First-principles data

| crystal | symmetry | system | theory | remark | result |
|---|---|---|---|---|---|
| Hf₂CSe MAX phase | - | +0.8% (0001) biaxial strain | MGGAC | - | average DOS within approximately ±0.2 eV of the Fermi level 0.172 states/eV per atom |
| CrMn₂Co | Fm3̄m | ε_biax = +2.4% in the (110) plane, all other strains zero | LDA | doubtful | average DOS within approximately ±0.2 eV of the Fermi level 0.522 states/eV per atom; mean magnitude of the group velocity on the Fermi surface 2.838 10⁵ m/s; spin polarisation in the vicinity of the Fermi level 31.42 %; maximum local spin moment 2.168 μ_B; magnetocrystalline anisotropy energy (positive for an easy axis) -0.004 meV per atom; volumetric magnetocrystalline anisotropy Kmc (positive for easy axis, negative for easy plane) -0.051 MJ/m³ |